Q: What does r2SCAN+rVV10 give for the reaction N-H* + Ru(cymene)(chd) → N-Ru(cymene)(chd·H)* (Ru(cymene)(chd) = (1,3-cyclohexadiene)(p-cymene)ruthenium) on non-crystalline Si3N4 with 4.3 surface NH2 and 4.3 surface NH per square nanometer (1.16 nm² surface unit cell) (remark: not checked against measurements; its edge-sharing tetrahedra may be unusually reactive; one patch of a glass that a learned potential made; the slab has a lower form)?
A: The reaction energy with the products still adsorbed, referenced to the separated reactants is -0.17 eV.

Q: What does optB88-vdW//r2SCAN+rVV10 give for the reaction Mo(PhEt)2 → C16H19Mo* + H* (by C-H scission, on the surface's metal atoms; Mo(PhEt)2 = bis(ethylbenzene)molybdenum) at a full inhibitor layer of butanal (bound by butanal → C4H7O* + ½ H2; 5.6 per nm²), less one molecule per cell, on clean TiN (100) facet (1.78 nm² surface unit cell) (remark: not checked against measurements; from a constrained structure, not a true saddle)?
A: The ETS relative to the separated reactants is 1.38 eV, the activation energy Ea referenced to the adsorbed state is 2.53 eV and the shift of the transition-state energy by the inhibitor, inhibited less uninhibited surface, each at its best site is 1.48 eV.

Q: What does RPBE//rev-vdW-DF2 give for CH3CH(CH3)OH(ads) → CH3C(CH3)OH(ads) + H(ads) on the W(110) surface (remark: not checked against measurements)?
A: The reaction energy E_rxn, non-interacting separate adsorbates is 0.08 eV.

Task: estimate the rev-vdW-DF2 result for the reaction Sc(N(CH3)2)2* → Sc(N(CH3)2)* + N(CH3)2* on Al/Sc-terminated Al3Sc(111).
Answer: TS Sc···N distance (bond cleavage) 4.30 angstrom, magnitude of the imaginary vibrational wavenumber at the saddle point, slab kept rigid 33 cm-1, net charge on the adsorbate at the saddle point (Bader partitioning) -0.11 e and ZPE correction to the forward barrier -0.01 eV

Q: What does hybrid DFT (HSE06) give for a Si dangling bond (backed by two O and one Si) with added H near the interface of SiO2 on Si(110) (1.4 Å into the a-SiO2 from interface 1) (remark: one site in one model; a lower structure may be missing; this method missed its lab check)?
A: The E_bind of H (isolated-atom reference, positive = stable against loss of the atom), same charge 0 with and without the atom is 3.81 eV, the binding energy relative to an isolated H atom with the Fermi level at the Si valence band maximum (positive = bound) is 3.19 eV, the binding energy referenced to a single H atom in vacuum (Fermi level midway between the Si VBM and CBM, positive for exothermic binding) is 3.76 eV and the hydrogen binding energy referenced to the free atom for a Fermi level at the silicon conduction band edge (positive when bound) is 3.81 eV.

Q: What does r2SCAN on r2SCAN+rVV10 geometries give for the reaction Si-Si + HF → Si-F + H-Si of one molecule with one Si-Si bond in amorphous SiO_x (x = 1.75) in a supercell of composition Si40O70 (at one 2.35 Å bond picked for a low product, with the attacked Si bonded to 3 O and 1 Si, and the leaving Si to 3 O and 1 Si at angles of 106°, 111° and 113° to the bond) (remark: the same calculation in r2SCAN+rVV10 missed its lab check on reaction energies; the glass is a bond-switching model)?
A: The E(product) − E(empty glass) − E(free molecule) is -1.85 eV.

Task: estimate the B3LYP-D4/C-PCM result for the aqueous cleavage of the Ge-H bond of GeH(GeH3)2-H (a cluster model of germanium) by water (helped by HF) (3 further explicit waters, etchant at 1 mol/L, direct path with no adduct) (remark: this method missed its lab check; ωB97M-V's barriers for Ge and SiGe are far above those from measured etch rates).
Answer: free-energy increase ΔG at 25 °C between the two states identified by ωB97M-V as setting the barrier 147.7 kJ/mol

Q: What does DFT (r2SCAN) give for an O atom (bonded to 3 Ga; 3.45 Å from the defect) at interstitial H (charge +1; as a hydroxyl; nearest metals Ga at 2.4 Å, Ga at 2.5 Å, Ga at 2.6 Å, Ga at 2.6 Å and Ga at 2.7 Å) in amorphous Ga2O3 (remark: such values missed their lab check; a learned potential made the glass)?
A: The C_Q(¹⁷O) is 6.64 MHz and the ηQ is 0.19.

Task: estimate the ωB97X-D3(BJ) result for gaseous cyclopentanone⁺ (doublet, cation of: cyclopentanone).
Answer: Hirshfeld charge q(O) 0.07 e, Hirshfeld charge q of the C atom without C–H bonds 0.27 e, minimum Hirshfeld charge on a single CH2 group 0.12 e, most positive Hirshfeld charge on a single CH2 group 0.22 e, Hirshfeld spin on O 0.59 and Hirshfeld spin on the C not bound to H 0.07

Task: estimate the optB88-vdW//rev-vdW-DF2 result for the reaction Co(acac)2(g) + 2 SiH4(g) → CoSi2(s) + 3 C2H2(g) + 4 CO(g) + 8 H2(g) (acac: acetylacetonate) (remark: this method missed its lab check, putting depositions too far uphill).
Answer: electronic energy of reaction 11.39 eV, reaction free energy at 200 °C with each gas at 1 bar 1.92 eV, reaction free energy at 300 °C with each gas at 1 bar 0.26 eV and reaction free energy at 400 °C with each gas at 1 bar -1.42 eV

Q: What does r2SCAN ΔSCF on r2SCAN+rVV10 geometries give for a surface Si atom (bonded to 3 Si, and to Al of the adsorbate; level with the adsorbate-free surface's top heavy atom) beside the adsorbed product of the step Si-H* + AlMe3 → Si-AlMe2* + CH4 on H-terminated Si(100)-(2×1) (one H per dimer atom) (adsorbate coverage of 0.85 per nm²) (remark: its lab check passed, but had no case like this; the product may have lower forms)?
A: The Si 2p3/2 core-level binding energy (CLBE, from the surface's pre-adsorption vacuum level, aligned to one measured peak) is 103.64 eV, the EB(Si 2p3/2) − EB(substrate Si 2p3/2) is -0.21 eV, the initial-state component of the Si 2p3/2 binding energy shift with respect to the substrate line is -0.31 eV and the screening component of the substrate-referenced silicon 2p3/2 binding-energy shift is 0.10 eV.

Q: What does ωB97X-D3(BJ) give for gaseous C2F5Cl⁻ (doublet, much stretched, anion of: chloropentafluoroethane)?
A: The distance between the closest pair of carbon and fluorine atoms is 1.338 angstrom, the d(C–C) is 1.513 angstrom and the distance between the closest pair of carbon and chlorine atoms is 2.570 angstrom.

Q: What does optB88-vdW//rev-vdW-DF2 give for H2 adsorbed on CH2CHCH2-precovered Ir(111) with 2.9 CH2CHCH2 per nm² (1.03 nm² surface supercell) (remark: the same calculation in rev-vdW-DF2 missed its lab check on clean surfaces)?
A: The adsorption energy E_ads (negative = bound) is -0.10 eV and the adsorption energy relative to that on the clean surface (positive = destabilized) is -0.04 eV.

Task: estimate the PBE0-D3(BJ)/SMD//B3LYP-D4 result for Si–Ge bond cleavage in SiHF2-GeH3 (a cluster model of SiGe) by F⁻ in aqueous solution (1 M etchant, 3 more waters treated explicitly, associative channel) (remark: this method missed its lab check; the change with temperature is unreliable; ωB97M-V's barriers for Ge and SiGe are far above those from measured etch rates).
Answer: common logarithm of the transition-state theory (TST) rate per bond per second in 1 molar etchant at 80 °C 4.7

Task: estimate the hybrid DFT (HSE06) result for an O vacancy near the interface of amorphous Al2O3 on amorphous In3GaZn2O8 (2.2 Å into the amorphous Al2O3 from interface 1) (remark: one site in one model; one charge is only metastable; this method missed its lab check).
Answer: +1/0 trap level above the valence band edge of amorphous In3GaZn2O8 2.58 eV

Task: estimate the PBEsol at r2SCAN's lattice result for Si replacing Ga paired with the In vacancy in InGaZnO4 [P2/m] (Ga and Zn ordered in rows, charge -2, C1 symmetry, local vibrational mode: the 3rd highest of 4) (remark: its lab check passed, but had no case like this).
Answer: wave number within the harmonic approximation 799 cm-1